A surface O atom (bonded to 3 Zr, and to Zr of the adsorbate; 0.4 Å below the adsorbate-free surface's top heavy atom) beside intact adsorbed Zr(NMe2)4 on clean (-111) face of ZrO2 in the monoclinic phase (coverage 0.75 per nm²) was studied in r2SCAN+rVV10 (remark: at best metastable, as a reacted form is lower), where its minimum O–Zr bond length equals 2.17 Å, its longest O–Zr bond length equals 2.38 Å and its distance from surface O to the bonded Zr atom of the adsorbate equals 2.39 Å.